Simulation summary

crystal & symmetry & theory & remark & result \\
\hline
TlFeF6 & R-3 & r²SCAN+U & - & site magnetic moment (max.) 4.09 μB; magnetic polarization J 0.00 T; magnetic energy difference ΔE = E_other − EFM (lowest-energy other order) -8 meV per magnetic atom \\
Dy4Mg3Co2 & P2/m & r2SCAN & 4f moments left out & site magnetic moment (max.) 1.21 μB; magnetic polarization J 0.00 T; unsigned degree of spin polarisation at EF 0.00 %; magnetic energy difference ΔE = E_other − EFM (lowest-energy other order) -6 meV per magnetic atom \\